Computed values

We ran r²SCAN on a neutral aluminum antisite on the germanium site (AlGe) in Ca<sub>3</sub>ZnAl<sub>3</sub>Ge<sub>2</sub> (P-62m) (27-atom host supercell) and found that its density of states within about 0.4 eV of the Fermi energy is 0.281 states/eV per atom.
We ran GGA-PBEsol on Ti<sub>5</sub>CrN<sub>6</sub> (C2/m) (remark: not the ground state) and found that its density of states within about 0.4 eV of the Fermi energy is 0.505 states/eV per atom, its spin polarization near the Fermi level is 13.46 % and its maximum atom-resolved spin moment is 1.767 μ_B.
We ran rVV10 on a neutral missing tungsten atom (VW) in TaNbW<sub>2</sub>S<sub>8</sub> (P-6m2) (48-atom host supercell) and found that its density of states within about 0.4 eV of the Fermi energy is 0.524 states/eV per atom.
When a neutral missing scandium atom (VSc) in ScRhNi<sub>4</sub> (F-43m) (24-atom host supercell) is calculated with r²SCAN, the density of states within about 0.4 eV of the Fermi energy is 1.221 states/eV per atom, the spin polarization near the Fermi level is -62.76 %, the total spin moment m<sub>s</sub> of the cell is 12.57 μ_B and the maximum atom-resolved spin moment is 0.745 μ_B.
When BaSr<sub>2</sub>InO (P4/mmm) is calculated with GGA-PBEsol, the density of states within about 0.4 eV of the Fermi energy is 0.658 states/eV per atom.
When nitrogen at the carbon position (NC) (next to 3 Mo and 3 Ta) in Ta<sub>3</sub>MoC<sub>2</sub> (P3m1) (1 in every 8 substituted) is calculated with rev-vdW-DF2, the density of states within about 0.4 eV of the Fermi energy is 0.365 states/eV per atom.
We ran HSE06 on Ni<sub>24</sub>CrGe<sub>11</sub> (P-62m) and found that its density of states within about 0.4 eV of the Fermi energy is 0.291 states/eV per atom, its spin polarization near the Fermi level is -3.28 % and its maximum atom-resolved spin moment is 3.357 μ_B.
We ran HSE06 on a neutral missing molybdenum atom (VMo) in Mo<sub>3</sub>Ru (Pm-3n) (32-atom host supercell) and found that its density of states within about 0.4 eV of the Fermi energy is 0.808 states/eV per atom.